Simulation summary

crystal, symmetry, functional, remark, top optical phonon [cm-1]
InB3Sb4, "P-43m, #215", r2SCAN+D4, without LO-TO splitting, 523